Calculations on sphalerite-type AlN with Mg and Sn occupying 4.17% and 4.17% of the cation sublattice, respectively (stress-free, one quasi-random Al44Mg2Sn2N48 cell) with r2SCAN meta-GGA (remark: not checked against measurements) yield an a lattice parameter of 4.406 Å.